Calculated properties

* ordered Mg0.25Zn0.75Se (I-42m): QSGW minimum vertical gap E_g,dir in qsGW 3.73 eV
* NbBO4 (I41/amd): QSGW minimum vertical gap E_g,dir in qsGW 5.46 eV